Calculated properties

lone Co ad-atom directly on ZrN(100), with no layer in between by r²SCAN+rVV10 (remark: the program warned about an electronic state) => distance to the nearest N atom (at its lowest site) 1.85 Å, height above the clean surface's outermost atom (at its lowest site) 1.69 Å, Bader charge (at its lowest site) -0.43 e, magnitude of its Hirshfeld spin moment (at its lowest site) 2.39 μB
lone Os ad-atom directly on GaN(10-10), with no layer in between by r²SCAN+rVV10 (remark: functionals disagree on its spin) => distance to the nearest N atom (at the easiest hop's saddle) 1.83 Å, height above the clean surface's outermost atom (at the easiest hop's saddle) 1.55 Å, Bader charge (at the easiest hop's saddle) 0.28 e, magnitude of its Hirshfeld spin moment (at the easiest hop's saddle) 2.76 μB